Computed values

the reaction Al(N(CH3)2)(Cp)* → Al(N(CH3)2)* + (Cp)* on Al/Cu-terminated θ-CuAl2(101) was studied in rev-vdW-DF2, where its aluminum-carbon distance in the activated complex (bond being broken) equals 3.00 Å, its ν‡ (magnitude of the imaginary frequency, fixed slab) equals 44 cm-1, its q_ads(TS), net Bader charge equals -0.59 e and its E_ZPE(TS) − E_ZPE(IS) equals -0.04 eV. Within rev-vdW-DF2, the reaction Al(EtCp)(CH3)* → Al(EtCp)* + CH3* on Al-terminated NiAl(100) is found to have an aluminum-carbon distance in the activated complex (bond being broken) of 3.48 Å, a ν‡ (magnitude of the imaginary frequency, fixed slab) of 155 cm-1, a q_ads(TS), net Bader charge of -3.13 e and an E_ZPE(TS) − E_ZPE(IS) of -0.04 eV. Within rev-vdW-DF2, the reaction Al(CH3)F2* → AlF2* + CH3* on Al-terminated Ni2Al3(10-11) is found to have an aluminum-carbon distance in the activated complex (bond being broken) of 2.59 Å, a ν‡ (magnitude of the imaginary frequency, fixed slab) of 48 cm-1, a q_ads(TS), net Bader charge of -1.47 e and an E_ZPE(TS) − E_ZPE(IS) of -0.03 eV.